{"formula": "m-HfO2", "case": "Cu-Ca pair (Cu_i–Ca_Hf), charge -1, atom: O with 1 Cu at 1.97 Å, 2 Hf at 2.04 to 2.10 Å and 1 Ca at 2.30 Å, 2.0 Å from the defect", "xc": "r²SCAN", "ground-state Bader charge of O [e]": -1.29, "Δq_Bader(O) relative to the pristine bulk [e]": 0.01}